First-principles data

| formula | system | method | remark | result |
|---|---|---|---|---|
| vacuum-separated ZrO2 (001) slab containing 6 cation planes and constructed from the non-centrosymmetric orthorhombic structure (space group Pca2_1) | polar axis c, 1×2 cell, with 2 × (OH⁻ added on the positive face and H⁺ added on the negative face), doped with 1 Hf for Zr per 53 Å² cell, dopants in the outermost cation layer at the polarization's positive face | r²SCAN+rVV10 | not checked against measurements; sensitive to the arrangement of H | doping-induced shift of the vacuum level at the positive polar face relative to that at the negative polar face 0.05 eV |
| gas-phase addition W((CH3)3CN)2(N(CH3)2)2 + H2 → WH((CH3)3CNH)((CH3)3CN)(N(CH3)2)2 | - | ωB97X-D3(BJ) | - | reaction entropy ΔS_r (298 K, 1 bar) -126.6 J/(mol K); ZPE contribution to the enthalpy of reaction 26.5 kJ mol⁻¹ |
| amorphous oxide of In and Zn in the atomic ratio 1:2 | Zn atom (bonded to 4 O; 3.78 Å from the defect) at an O vacancy (charge 0; the missing O was bonded to 2 In and 2 Zn; nearest metals In at 1.7 Å, Zn at 2.1 Å, Zn at 2.4 Å, In at 2.6 Å and Zn at 3.2 Å) | r2SCAN meta-GGA | not checked against measurements; a learned potential made the glass; it may ionize in a larger cell; with the core hole its sign may differ | Zn 1s BE shift (initial state only) vs. mean Zn BE of the defect-free film 0.10 eV; initial-state contribution to the Zn 1s binding energy shift, referenced to the same atom with no defect present 0.02 eV |
| CH3* dissociation to CH2* + H* over Si-precovered, Si-terminated NbSi2(10-12) (11.7 adatoms/nm²) | 1.53 nm² cell | RPBE//rev-vdW-DF2 | not checked against measurements; the layer has a lower arrangement that the search missed | reaction energy for separately adsorbed reactants and products -0.07 eV |